DFT results

compound & symmetry & system & experiment & functional & result \\
\hline
V-Sn compound V3Sn & No. 63 & - & - & r²SCAN & density 7.27 g/cm³; formation energy with respect to competing phases 13 meV/atom; atomization energy per atom 4.40 eV per atom; DOS at E_F 0.77 per eV per atom \\
TiNb2B4 (titanium niobium boride) & No. 71 & - & - & r²SCAN & density 6.44 g/cm³; formation energy with respect to competing phases 18 meV/atom; atomization energy per atom 6.97 eV per atom; DOS at E_F 0.18 per eV per atom \\
Ti2WO6 (titanium tungsten oxide) & No. 14 & - & - & r²SCAN & density 6.51 g/cm³; formation energy with respect to competing phases 22 meV/atom; atomization energy per atom 6.72 eV per atom \\
NaGe3P3 & No. 26 & - & - & r²SCAN & density 3.48 g/cm³; formation energy with respect to competing phases -20 meV/atom; atomization energy per atom 3.49 eV per atom \\
Ca7Sb3O2 & No. 139 & - & - & r²SCAN & density 3.89 g/cm³; formation energy with respect to competing phases 54 meV/atom; atomization energy per atom 4.17 eV per atom; DOS at E_F 0.30 per eV per atom \\
Rh-Pd compound RhPd3 & No. 139 & - & - & r²SCAN & density 11.87 g/cm³; formation energy with respect to competing phases 58 meV/atom; atomization energy per atom 4.38 eV per atom; DOS at E_F 0.87 per eV per atom \\
Ti-Pd compound Ti3Pd4 & No. 63 & - & - & r²SCAN & density 8.75 g/cm³; formation energy with respect to competing phases 5 meV/atom; atomization energy per atom 4.94 eV per atom; DOS at E_F 0.69 per eV per atom \\
LaMnGe2 & Cmcm & - & - & r²SCAN & density 6.62 g/cm³; formation energy with respect to competing phases 15 meV/atom; atomization energy per atom 4.41 eV per atom; DOS at E_F 0.37 per eV per atom \\
Mg-Ir-Ga compound MgIrGa & No. 24 & - & - & r²SCAN & density 9.94 g/cm³; formation energy with respect to competing phases 18 meV/atom; atomization energy per atom 4.40 eV per atom; DOS at E_F 0.25 per eV per atom \\
Hf16Ti16C32F & No. 160 & no spin & - & r²SCAN & density 9.06 g/cm³; atomization energy per atom 7.42 eV per atom; DOS at E_F 0.113 per eV per atom \\
Hf10In3Sb3 (hafnium indium antimonide) & No. 189 & - & - & r²SCAN & density 11.91 g/cm³; formation energy with respect to competing phases 19 meV/atom; atomization energy per atom 5.31 eV per atom; DOS at E_F 0.45 per eV per atom \\
PtHfTe4 (platinum hafnium telluride) & No. 31 & - & - & r2SCAN+D4 & density 8.22 g/cm³ \\
Nd2NiRu & P21/m & - & - & r²SCAN & density 8.28 g/cm³; formation energy with respect to competing phases 15 meV/atom; DOS at E_F 0.44 per eV per atom \\
Zr5Ge2Sb2 & No. 63 & - & - & r²SCAN & density 7.60 g/cm³; formation energy with respect to competing phases 2 meV/atom; atomization energy per atom 5.49 eV per atom; DOS at E_F 0.38 per eV per atom \\
Ni6SiS2 & No. 107 & - & - & r²SCAN & density 6.87 g/cm³; formation energy with respect to competing phases 39 meV/atom; atomization energy per atom 4.67 eV per atom; DOS at E_F 0.48 per eV per atom \\
tetragonal TlSe & No. 140 & - & density = 8.15 g/cm³ (tetragonal) & r²SCAN & density 8.01 g/cm³; atomization energy per atom 2.68 eV per atom \\
SrGdBi & I4/mmm & - & - & LDA & density 7.83 g/cm³; formation energy with respect to competing phases 13 meV/atom; DOS at E_F 0.99 per eV per atom \\
LaZn3Si & I4mm & - & - & PBEsol & density 6.63 g/cm³; formation energy with respect to competing phases -5 meV/atom; DOS at E_F 0.28 per eV per atom \\
Ti2ON2 & No. 1 & - & - & r²SCAN & density 4.43 g/cm³; formation energy with respect to competing phases 59 meV/atom; atomization energy per atom 6.49 eV per atom \\
CuSi23O48 & No. 5 & - & - & r2SCAN0 & density 2.71 g/cm³; formation energy with respect to competing phases 61 meV/atom \\
Ba-In compound BaIn & No. 221 & no spin & - & r²SCAN & density 5.40 g/cm³; DOS at E_F 0.721 per eV per atom \\
Ca2Zr3O8 (calcium zirconium oxide) & No. 12 & - & - & SCAN & density 4.32 g/cm³ \\
HfTiAs (hafnium titanium arsenide) & No. 62 & - & - & r²SCAN & density 9.64 g/cm³; formation energy with respect to competing phases -75 meV/atom; atomization energy per atom 5.63 eV per atom; DOS at E_F 0.62 per eV per atom \\
PdGa3(NO2)4(NO3)16 & No. 5 & - & - & r2SCAN+rVV10 & density 2.59 g/cm³; formation energy with respect to competing phases 13 meV/atom; atomization energy per atom 3.76 eV per atom \\